First-principles data

Formula	Space group	System	Method	Remark	Result
Mg2ZnO3	P21/m	-	AK13	-	theoretical minimum vertical band gap 4.347 eV
Nb₃Se₂Ta	P4mm, No. 99	-3% equibiaxial strain in (001)	r2SCAN+D3(BJ)	-	mean density of states in a window of roughly ±0.2 eV centred on E_F 0.667 states/eV per atom; E_strained − E_unstrained 37.71 meV/atom; mean biaxial stress (tension positive) -10.84 GPa
N₃Y₂Zr	P-3m1, No. 164	-	PET-OMAD-S (machine-learned potential)	-	formation energy per atom -1.93 eV atom⁻¹
Al4GaPAs4	R3m	-	PET-MAD-S 1.6 (machine-learned potential)	-	Hill-averaged shear modulus G_H 41.31 GPa; Young's modulus (Voigt–Reuss–Hill average) 103.5 GPa; elastic stiffness constant C11 133.1 GPa; elastic stiffness constant C12 42.30 GPa; elastic stiffness constant C13 33.70 GPa; elastic stiffness constant C33 142.8 GPa
RuYZn₂	I4/mmm, No. 139	-	DFT-PBEsol	-	bulk resistivity × MFP, directional mean 14.06 10⁻¹⁶ Ω m²; basal-plane resistivity scaling figure of merit (ρ_0λ) 13.32 10⁻¹⁶ Ω m²; ρλ along the c-axis 15.79 10⁻¹⁶ Ω m²; VRH Poisson's ratio 0.369; longitudinal sound velocity v_l (polycrystalline) 4.519 km s⁻¹; v_t (polycrystal) 2.057 km s⁻¹
V5Co	Cmmm	-	DFT-r2SCAN	-	density ρ 6.913 g/cc; mean nearest-neighbor separation 2.496 Å; lattice parameter along the a axis 4.190 Å; b-axis length 12.26 Å; lattice constant c 2.935 Å; Co-site bond length averaged over the 14 nearest neighbours 2.695 Å
Au2AgAl	P4/mmm	-	r2SCAN+D3(BJ)	doubtful	average Fermi velocity 10.20 10⁵ m/s
Hg₂MgO₃	Pmm2, No. 25	-	SevenNet-l3i5 (machine-learned potential)	-	bulk modulus B_0 88 GPa
LaPd₄Zn₂	I4/mmm, No. 139	-	DFT-HSE06	-	theoretical band gap 0.00 eV
KNaIn2I2Br2	P2/m	-	DFT-PBEsol	-	formation energy per atom -1.10 eV atom⁻¹
PdS₂Ti	R-3m, No. 166	-	DFT-PBEsol	-	density ρ 5.267 g/cc; mean nearest-neighbor separation 2.292 Å; lattice parameter along the a axis 3.266 Å; lattice constant c 22.37 Å; Ti-site bond length averaged over the 6 nearest neighbours 2.390 Å
Mn2As	P4/nmm	+3% uniaxial strain along [100]	DFT-r2SCAN	without LO-TO splitting	highest-frequency Γ mode without LO–TO splitting 261 cm^-1
GeSi₂Sn₃	Imm2, No. 44	-	DFT (LDA)	-	average volume per atom 26.2 Å³/atom
SSeSn₂	C2/m, No. 12	-	MACE-MPA-0 (machine-learned potential)	-	average volume per atom 26.4 Å³/atom
sodium tetraiodoindate (NaInI₄)	I-4, No. 82	-	PET-OMat-S+D3(BJ) (machine-learned potential)	-	lowest optical phonon frequency at Γ (imaginary shown as negative) 24.59 cm^-1
Ag₄CaMg₂	I4/mmm, No. 139	-	DFT-r2SCAN	-	intrinsic resistivity at 300 K 8.6 μΩ-cm